Computed values

With DFT (r2SCAN), we obtain for Ba2InO6Sb in Fm-3m (at T = 300 K) a Λ_median of heat-carrying phonons of 9.7 nm, a thermal-conductivity-weighted median phonon group velocity of 3.0 km/s and a thermal-conductivity-weighted median phonon lifetime of 4.7 ps.
With DFT (r2SCAN), we obtain for Mg3MoN4 in C2/m (at T = 300 K) a Λ_median of heat-carrying phonons of 110 nm, a thermal-conductivity-weighted median phonon group velocity of 4.1 km/s and a thermal-conductivity-weighted median phonon lifetime of 21 ps.